Relaxed structures from a DFT study of the As vacancy at the Ga core of the perfect 60° dislocation in GaAs (F-43m)

They can include metastable forms and reference structures, such as a clean host or a free molecule. Learned potentials proposed many of the starting structures, and made any amorphous part.

The defect in the dipole's cell (As287Ga288), relaxed in r2SCAN:
575
Lattice="18.9511 -19.7375 -0.8986 22.6495 19.7375 0.508 0 0 16.0337" pbc="T T T"
As 24.909 -0.361 -0.235
As 23.06 -3.667 -0.002
Ga 18.345 -2.874 -0.009
Ga 25.375 -2.797 -0.026
Ga 23.207 -6.131 0.128
As 16.104 -3.75 0.083
As 20.64 -16.854 0.211
Ga 23.022 -16.014 0.206
As 23.191 -13.545 0.235
Ga 25.556 -12.744 0.248
As 25.616 -10.25 0.226
Ga 20.937 -9.431 0.218
As 20.895 -6.969 0.156
As 27.976 -6.876 0.193
Ga 16.271 -6.191 0.221
As 30.374 -3.425 0.185
Ga 16.108 -16.031 0.266
As 16.269 -13.577 0.327
Ga 18.577 -12.731 0.264
As 18.629 -10.274 0.264
Ga 27.96 -9.402 0.261
Ga 30.322 -5.967 0.274
Ga 14.065 -9.484 0.387
As 14.014 -7.061 0.389
Ga 11.647 -3.022 0.411
As 11.139 -0.648 0.385
As 11.78 -10.296 0.514
Ga 32.846 -2.799 0.501
Ga 9.476 -6.378 0.62
As 7.165 -7.062 0.724
As 9.473 -3.994 0.746
As 40.421 -0.432 0.663
Ga 35.916 0.447 0.707
As 33.468 -0.36 0.782
As 36.436 2.871 0.839
Ga 5.174 -2.856 0.878
Ga 1.195 0.446 1.048
Ga 34.428 7.035 0.969
As 5.708 -0.438 1.074
Ga 8.134 0.334 1.069
As 8.818 2.749 1.139
Ga 32.082 3.958 1.066
As 32.116 6.347 1.062
As 29.862 3.087 1.161
As 11.313 6.009 1.249
Ga 27.569 7.037 1.222
Ga 29.813 10.264 1.161
Ga 11.355 3.458 1.265
Ga 13.651 6.926 1.326
As 13.659 9.445 1.274
As 27.527 9.468 1.253
Ga 16.004 10.269 1.349
Ga 25.335 13.588 1.342
Ga 25.423 3.791 1.431
As 18.403 6.152 1.409
As 25.294 6.225 1.371
Ga 20.709 6.983 1.406
As 20.668 9.446 1.378
Ga 22.971 10.287 1.353
As 23.029 12.744 1.382
As 16.069 12.756 1.354
Ga 18.426 13.554 1.396
As 25.507 16.042 1.422
As 14.447 -0.54 1.546
As 16.25 2.835 1.462
As 23.2 2.874 1.513
Ga 18.555 3.686 1.492
As 18.623 16.021 1.456
Ga 20.995 16.866 1.465
As 21.383 -0.424 1.743
Ga 16.68 0.388 1.665
Ga 23.652 0.435 1.707
As 28.263 -0.362 1.792
As 19.537 -3.703 2.015
As 26.627 -3.634 2.044
Ga 21.82 -2.864 1.97
Ga 14.936 -2.925 2.068
Ga 28.981 -2.744 2.123
Ga 30.233 0.901 2.125
Ga 19.527 -16.016 2.221
Ga 22.039 -12.721 2.239
As 22.098 -10.255 2.225
Ga 24.43 -9.432 2.22
As 17.431 -7.005 2.224
As 24.402 -6.957 2.152
Ga 19.713 -6.158 2.151
Ga 26.731 -6.107 2.176
As 17.187 -16.878 2.259
As 19.706 -13.557 2.262
Ga 15.177 -12.726 2.348
As 29.118 -10.302 2.286
Ga 17.488 -9.452 2.274
As 31.486 -6.889 2.308
As 15.202 -10.292 2.376
Ga 12.873 -6.267 2.41
As 12.752 -3.854 2.397
Ga 10.636 -9.526 2.542
Ga 33.861 -6.13 2.457
As 34.025 -3.646 2.509
As 10.616 -7.127 2.599
Ga 36.45 -2.874 2.569
As 36.967 -0.439 2.695
Ga 39.348 0.424 2.676
Ga 6.079 -6.214 2.753
Ga 8.465 -3.096 2.792
Ga 32.534 0.742 2.829
As 6.163 -3.781 2.856
Ga 35.454 3.793 2.873
As 2.269 -0.412 3.047
As 33.168 3.085 3.006
As 35.535 6.213 2.95
As 9.048 -0.727 3.096
Ga 4.647 0.441 3.076
As 5.199 2.87 3.107
Ga 7.649 3.63 3.136
Ga 30.985 7.107 3.094
As 30.962 9.51 3.149
Ga 28.745 3.9 3.179
As 7.757 6.123 3.159
As 28.706 6.307 3.235
Ga 10.137 6.904 3.23
As 12.664 2.708 3.308
Ga 12.492 10.323 3.259
Ga 26.399 10.293 3.274
As 26.431 12.733 3.327
Ga 13.147 0.239 3.428
As 26.58 2.913 3.425
Ga 14.986 3.637 3.423
As 14.876 6.122 3.354
As 21.877 6.165 3.417
Ga 17.205 6.964 3.398
Ga 24.151 7.029 3.375
As 17.181 9.442 3.361
As 24.107 9.474 3.356
Ga 19.509 10.264 3.382
As 19.576 12.731 3.398
Ga 21.902 13.57 3.394
Ga 24.436 16.89 3.442
As 19.759 2.861 3.524
Ga 22.035 3.706 3.498
As 22.099 16.029 3.46
As 17.904 -0.441 3.715
Ga 20.169 0.414 3.706
Ga 27.052 0.491 3.727
As 24.823 -0.424 3.775
As 23.028 -3.696 4.012
Ga 18.347 -2.875 3.998
Ga 25.341 -2.858 4.005
Ga 23.192 -6.159 4.142
As 16.106 -3.749 4.09
As 20.636 -16.855 4.219
Ga 23.018 -16.018 4.215
As 23.186 -13.55 4.244
As 25.609 -10.263 4.235
Ga 20.932 -9.443 4.228
As 20.882 -6.982 4.167
As 27.964 -6.91 4.208
Ga 16.274 -6.191 4.229
As 30.348 -3.441 4.201
Ga 16.113 -16.034 4.28
As 16.272 -13.58 4.338
Ga 25.552 -12.754 4.258
Ga 18.577 -12.735 4.275
As 18.626 -10.279 4.275
Ga 27.957 -9.426 4.275
Ga 30.311 -5.992 4.281
Ga 14.069 -9.481 4.395
As 14.016 -7.058 4.397
Ga 11.647 -3.018 4.421
As 11.139 -0.645 4.393
As 11.784 -10.292 4.524
Ga 32.872 -2.754 4.504
Ga 9.477 -6.372 4.631
As 7.164 -7.055 4.737
As 40.424 -0.432 4.672
Ga 35.905 0.44 4.71
As 9.473 -3.989 4.756
As 33.507 -0.33 4.752
Ga 5.175 -2.858 4.886
As 36.453 2.865 4.854
Ga 32.12 3.966 5.037
Ga 34.435 7.04 4.976
As 5.707 -0.439 5.083
Ga 8.133 0.332 5.078
Ga 1.194 0.445 5.056
As 8.816 2.748 5.146
As 32.122 6.355 5.078
As 29.885 3.111 5.175
Ga 29.813 10.274 5.178
Ga 11.353 3.457 5.273
As 11.311 6.008 5.256
Ga 13.65 6.923 5.335
Ga 27.554 7.073 5.257
As 13.659 9.442 5.283
As 27.52 9.493 5.272
Ga 25.445 3.741 5.424
As 18.401 6.152 5.417
As 25.303 6.191 5.365
Ga 20.707 6.984 5.415
As 20.669 9.447 5.386
Ga 16.004 10.266 5.357
Ga 22.97 10.296 5.364
As 16.072 12.753 5.363
As 23.029 12.75 5.391
Ga 18.428 13.554 5.406
Ga 25.34 13.581 5.351
As 25.509 16.037 5.43
As 16.248 2.833 5.471
As 23.205 2.862 5.516
Ga 18.551 3.685 5.503
As 18.628 16.02 5.466
Ga 20.998 16.866 5.474
As 14.446 -0.541 5.554
Ga 16.679 0.386 5.673
Ga 23.622 0.42 5.737
As 21.361 -0.436 5.755
As 28.269 -0.359 5.779
As 19.526 -3.71 6.027
Ga 21.807 -2.875 5.988
As 26.611 -3.648 6.066
Ga 14.937 -2.926 6.077
Ga 28.958 -2.765 6.127
Ga 30.257 0.9 6.083
Ga 19.528 -16.018 6.233
Ga 22.037 -12.726 6.249
As 22.094 -10.26 6.236
Ga 24.427 -9.442 6.23
As 17.425 -7.01 6.235
As 24.395 -6.967 6.165
Ga 19.706 -6.165 6.164
Ga 26.725 -6.126 6.189
As 17.191 -16.88 6.272
As 19.705 -13.559 6.273
As 29.118 -10.312 6.3
Ga 17.484 -9.457 6.284
As 31.483 -6.892 6.315
Ga 15.174 -12.73 6.356
As 15.199 -10.295 6.385
Ga 12.874 -6.267 6.419
As 12.752 -3.854 6.405
Ga 33.859 -6.131 6.459
As 34.024 -3.648 6.51
Ga 10.637 -9.526 6.551
As 10.616 -7.127 6.609
Ga 36.453 -2.869 6.576
As 36.975 -0.436 6.696
Ga 39.349 0.422 6.687
Ga 6.078 -6.214 6.767
Ga 8.463 -3.096 6.803
Ga 32.561 0.717 6.796
As 6.162 -3.781 6.868
Ga 35.446 3.785 6.876
As 33.159 3.076 7.003
As 35.533 6.207 6.958
As 9.048 -0.728 7.106
As 2.267 -0.412 7.056
Ga 4.646 0.44 7.085
As 5.197 2.868 7.116
Ga 7.648 3.627 7.145
Ga 30.987 7.107 7.109
Ga 28.75 3.898 7.208
As 7.756 6.119 7.169
As 28.707 6.306 7.245
Ga 10.137 6.897 7.241
As 30.962 9.509 7.161
As 12.662 2.707 7.317
Ga 12.491 10.317 7.266
Ga 26.398 10.291 7.301
As 26.43 12.732 7.344
Ga 13.146 0.237 7.438
As 26.583 2.913 7.436
Ga 14.985 3.634 7.432
As 14.876 6.119 7.362
As 21.877 6.161 7.422
Ga 17.204 6.963 7.407
Ga 24.154 7.018 7.368
As 17.181 9.44 7.37
As 24.108 9.466 7.357
Ga 19.509 10.264 7.39
As 19.577 12.731 7.407
Ga 21.903 13.572 7.405
Ga 24.437 16.89 7.449
As 19.761 2.859 7.53
Ga 22.039 3.702 7.507
As 22.101 16.031 7.47
As 17.899 -0.444 7.726
Ga 20.163 0.411 7.722
Ga 27.047 0.492 7.724
As 24.818 -0.425 7.783
As 23.023 -3.698 8.026
Ga 18.345 -2.877 8.012
Ga 25.335 -2.859 8.032
As 16.104 -3.752 8.101
As 20.638 -16.856 8.23
Ga 23.019 -16.019 8.225
As 25.609 -10.264 8.246
Ga 20.929 -9.445 8.239
As 20.879 -6.984 8.178
As 27.963 -6.911 8.221
Ga 16.272 -6.194 8.24
Ga 23.189 -6.161 8.156
As 30.344 -3.439 8.2
Ga 16.105 -16.037 8.289
As 16.266 -13.583 8.349
As 23.187 -13.551 8.253
Ga 25.553 -12.755 8.268
Ga 18.573 -12.738 8.285
As 18.622 -10.282 8.285
Ga 27.957 -9.428 8.286
Ga 30.309 -5.992 8.287
Ga 14.065 -9.485 8.404
As 14.014 -7.062 8.407
Ga 11.646 -3.021 8.43
As 11.138 -0.647 8.404
As 11.781 -10.298 8.533
Ga 32.875 -2.758 8.502
Ga 9.475 -6.378 8.641
As 7.163 -7.063 8.748
As 40.421 -0.431 8.686
As 33.512 -0.341 8.743
Ga 35.905 0.435 8.706
As 9.473 -3.994 8.765
Ga 5.174 -2.856 8.896
As 36.443 2.86 8.862
Ga 32.107 3.951 9.034
Ga 34.428 7.033 8.981
As 5.707 -0.438 9.092
Ga 8.134 0.334 9.087
Ga 1.193 0.445 9.068
As 32.118 6.343 9.09
As 8.816 2.748 9.156
As 29.866 3.127 9.212
Ga 29.812 10.264 9.192
Ga 11.354 3.456 9.284
As 11.311 6.008 9.268
Ga 13.651 6.92 9.342
Ga 27.567 7.033 9.289
As 13.66 9.438 9.289
As 27.526 9.465 9.291
Ga 25.441 3.769 9.431
As 18.402 6.15 9.425
As 25.296 6.206 9.366
Ga 20.709 6.981 9.422
As 20.668 9.445 9.394
Ga 16.004 10.266 9.364
Ga 22.971 10.287 9.37
As 23.029 12.744 9.399
As 16.073 12.753 9.367
Ga 18.429 13.555 9.413
Ga 25.336 13.587 9.361
As 25.507 16.041 9.44
As 16.249 2.832 9.48
As 23.208 2.866 9.521
Ga 18.554 3.683 9.511
As 18.629 16.021 9.473
Ga 20.998 16.867 9.483
As 14.445 -0.543 9.565
Ga 16.678 0.384 9.686
As 21.369 -0.43 9.764
As 28.233 -0.355 9.76
Ga 23.635 0.425 9.76
As 19.531 -3.708 10.039
Ga 21.813 -2.868 10.006
As 26.614 -3.638 10.084
Ga 14.934 -2.93 10.087
Ga 28.962 -2.746 10.125
Ga 30.219 0.891 10.052
Ga 19.528 -16.017 10.242
As 22.096 -10.257 10.245
Ga 24.428 -9.435 10.239
As 17.426 -7.011 10.245
As 24.398 -6.96 10.177
Ga 19.708 -6.163 10.176
Ga 26.726 -6.112 10.2
As 17.188 -16.88 10.28
As 19.706 -13.558 10.281
Ga 22.038 -12.723 10.258
As 29.119 -10.304 10.313
Ga 17.481 -9.458 10.295
As 31.489 -6.897 10.317
Ga 15.166 -12.735 10.366
As 15.194 -10.301 10.394
Ga 12.87 -6.273 10.428
As 12.75 -3.859 10.415
Ga 33.862 -6.131 10.464
As 34.032 -3.647 10.511
Ga 10.629 -9.538 10.56
As 10.613 -7.137 10.618
Ga 36.453 -2.874 10.583
As 36.96 -0.437 10.706
Ga 39.343 0.424 10.7
Ga 32.518 0.716 10.745
Ga 6.076 -6.213 10.774
Ga 8.463 -3.096 10.811
As 6.162 -3.78 10.875
Ga 35.43 3.78 10.882
As 33.144 3.051 11.001
As 35.522 6.198 10.965
As 9.048 -0.728 11.114
As 2.269 -0.411 11.066
Ga 4.647 0.441 11.095
As 5.199 2.87 11.126
Ga 30.972 7.083 11.124
Ga 7.649 3.63 11.156
As 7.757 6.123 11.18
As 30.96 9.489 11.174
As 12.664 2.707 11.326
Ga 28.792 3.804 11.348
As 28.715 6.237 11.28
Ga 10.137 6.903 11.252
Ga 12.494 10.318 11.27
Ga 26.397 10.295 11.302
As 26.429 12.735 11.348
Ga 13.146 0.237 11.447
As 26.561 2.934 11.416
Ga 14.987 3.635 11.441
As 14.877 6.121 11.371
As 21.877 6.161 11.43
Ga 17.206 6.963 11.415
Ga 24.155 7.016 11.382
As 17.181 9.441 11.378
As 24.108 9.465 11.366
Ga 19.509 10.263 11.398
As 19.576 12.73 11.415
Ga 21.902 13.568 11.412
As 19.763 2.857 11.538
Ga 22.042 3.701 11.513
As 22.1 16.028 11.479
Ga 24.435 16.891 11.459
As 17.903 -0.445 11.737
Ga 20.171 0.41 11.733
As 24.863 -0.383 11.785
Ga 27.117 0.547 11.792
As 23.051 -3.674 12.036
Ga 18.341 -2.88 12.02
As 16.1 -3.759 12.109
Ga 25.365 -2.805 12.06
As 20.639 -16.853 12.238
Ga 23.021 -16.014 12.234
Ga 20.936 -9.434 12.248
As 20.892 -6.973 12.187
As 27.971 -6.886 12.23
Ga 16.262 -6.204 12.248
Ga 23.203 -6.135 12.168
As 30.366 -3.459 12.197
Ga 16.109 -16.033 12.297
As 23.19 -13.546 12.262
Ga 18.577 -12.733 12.292
Ga 25.555 -12.746 12.278
As 18.629 -10.276 12.293
As 25.613 -10.253 12.255
Ga 27.957 -9.408 12.297
Ga 30.32 -5.988 12.286
As 16.27 -13.579 12.355
Ga 14.041 -9.512 12.412
As 14.003 -7.082 12.414
Ga 11.647 -3.021 12.438
As 11.138 -0.647 12.413
As 11.753 -10.346 12.538
Ga 32.843 -2.812 12.502
Ga 9.475 -6.376 12.648
As 33.448 -0.358 12.706
As 40.421 -0.433 12.693
Ga 35.899 0.443 12.717
As 7.163 -7.059 12.754
As 9.473 -3.993 12.773
Ga 5.173 -2.856 12.904
As 36.44 2.867 12.868
Ga 31.941 3.78 13.006
Ga 34.372 6.969 12.986
As 5.708 -0.438 13.1
Ga 8.134 0.334 13.095
Ga 1.194 0.447 13.076
As 32.059 6.215 13.091
As 29.814 2.605 13.242
As 8.818 2.749 13.165
Ga 29.811 10.269 13.194
Ga 11.355 3.457 13.291
As 11.313 6.009 13.276
Ga 27.566 7.055 13.278
As 13.659 9.445 13.299
As 27.522 9.48 13.291
Ga 25.444 3.756 13.435
As 18.403 6.151 13.433
As 25.302 6.202 13.378
Ga 13.652 6.925 13.352
Ga 20.71 6.982 13.429
As 20.668 9.445 13.402
Ga 16.004 10.268 13.373
Ga 22.971 10.286 13.378
As 23.029 12.744 13.407
As 16.07 12.755 13.377
Ga 18.427 13.554 13.422
Ga 25.335 13.586 13.368
As 25.507 16.041 13.448
As 16.251 2.833 13.488
As 23.206 2.867 13.531
Ga 18.557 3.684 13.518
As 18.624 16.02 13.484
Ga 20.995 16.865 13.492
As 14.446 -0.543 13.573
Ga 28.507 0.007 13.737
Ga 16.68 0.385 13.692
As 21.387 -0.423 13.775
Ga 23.661 0.428 13.759
As 19.533 -3.704 14.045
Ga 21.816 -2.863 14.006
As 26.761 -3.458 14.073
Ga 14.934 -2.929 14.094
Ga 29.21 -2.39 14.112
Ga 19.533 -16.011 14.249
Ga 24.452 -9.393 14.247
As 24.447 -6.901 14.181
Ga 19.709 -6.159 14.18
Ga 26.781 -5.981 14.199
As 17.192 -16.877 14.287
As 19.714 -13.55 14.289
Ga 22.048 -12.707 14.266
As 29.121 -10.303 14.316
As 22.116 -10.235 14.252
Ga 17.482 -9.455 14.3
As 17.427 -7.008 14.251
As 31.484 -6.885 14.332
Ga 15.17 -12.729 14.37
As 15.195 -10.296 14.401
Ga 12.869 -6.275 14.434
As 12.751 -3.86 14.421
Ga 33.859 -6.129 14.477
As 34.015 -3.644 14.528
Ga 10.628 -9.542 14.563
As 10.613 -7.14 14.623
Ga 36.443 -2.873 14.592
As 36.955 -0.435 14.714
Ga 39.344 0.426 14.703
Ga 6.076 -6.212 14.781
Ga 8.463 -3.096 14.818
Ga 32.973 0.765 14.784
As 6.162 -3.779 14.883
Ga 35.442 3.797 14.886
As 33.112 3.134 15.014
As 35.522 6.213 14.972
As 9.048 -0.727 15.122
As 2.269 -0.412 15.073
Ga 4.648 0.441 15.102
As 5.2 2.87 15.133
Ga 28.764 3.78 15.128
Ga 30.966 7.075 15.103
Ga 7.65 3.63 15.163
As 7.759 6.124 15.186
As 28.716 6.219 15.24
As 30.959 9.483 15.17
As 12.665 2.708 15.334
Ga 10.139 6.904 15.258
Ga 12.493 10.327 15.283
Ga 26.396 10.298 15.307
Ga 14.988 3.636 15.448
As 14.877 6.122 15.38
As 21.877 6.164 15.44
Ga 17.206 6.964 15.423
Ga 24.156 7.015 15.387
As 17.18 9.442 15.387
As 24.108 9.465 15.375
Ga 19.509 10.263 15.406
As 19.575 12.73 15.424
As 26.429 12.737 15.356
Ga 21.902 13.568 15.42
Ga 13.147 0.238 15.455
As 19.765 2.861 15.548
As 26.536 2.976 15.482
Ga 22.043 3.707 15.518
As 22.1 16.027 15.486
Ga 24.435 16.891 15.466
As 17.906 -0.44 15.742
Ga 20.173 0.414 15.734
Ga 27.167 0.583 15.667
